Simulation summary

tetragonal BeCdSn₂As₄ (100) (I-4), thickness t = 11.6 Å | r²SCAN+rVV10 | electron affinity (EA) 4.05 eV